Simulation summary

Crystal  System  Theory  Remark  Quadrupole coupling C_Q of ¹⁷O [MHz]  Field-gradient asymmetry η
non-crystalline InGaZnO4 formed by cooling at 3 kelvin per picosecond  O atom (bonded to 1 In and 2 Ga at 1.83 to 2.13 Å), defect-free, quenched sample 1  r2SCAN meta-GGA  such values missed their lab check; a learned potential made the glass  6.10  0.12